Computed values

r²SCAN predicts that SrGaNbO5 (space group C2/c) has a formation enthalpy of -2.84 eV per atom.